According to transition-state theory on optB88-vdW//r²SCAN+rVV10 (no better than guessing on published processes), the initial uptake of tricarbonyl(trimethylenemethane)ruthenium after the inhibitor trichloro(propyl)silane (100 Pa; a full layer wherever it stays) on bare TiN(100) versus amorphous SiO2 with 4.1 OH per nm² (precursor at 10 Pa) (remark: r2SCAN+rVV10 missed its lab check on sticking probabilities; first steps on ideal surfaces, not a film's selectivity; one patch of a glass that a learned potential made; the reference surface relaxed to a lower form; the slab has a lower form; this approach missed its lab check on selectivity; uptake on TiN(100) is rough) has a lg of the uptake rate on TiN(100) relative to that on SiO2, at 150 °C of -5.9.